Computed values

* 5-layer stack of WSe2 in AbA CaC AcA BaB AbA stacking, site order: bottom to top, uppercase = anion: optB86b-vdW (remark: not checked against measurements) atom-averaged electrostatic potential of layer 2 minus that of layer 1 (counting from the bottom) 57.7 mV, atom-averaged electrostatic potential of layer 3 minus that of layer 2 (counting from the bottom) 1.6 mV, atom-averaged electrostatic potential of layer 4 minus that of layer 3 (counting from the bottom) 49.1 mV, atom-averaged electrostatic potential of layer 5 minus that of layer 4 (counting from the bottom) -8.2 mV
* 4-layer stack of BN in Ab Bc Cb Bc stacking, site order: bottom to top, uppercase = anion: optB86b-vdW (remark: not checked against measurements) atom-averaged electrostatic potential of layer 2 minus that of layer 1 (counting from the bottom) 161.4 mV, atom-averaged electrostatic potential of layer 3 minus that of layer 2 (counting from the bottom) 4.8 mV, atom-averaged electrostatic potential of layer 4 minus that of layer 3 (counting from the bottom) -23.6 mV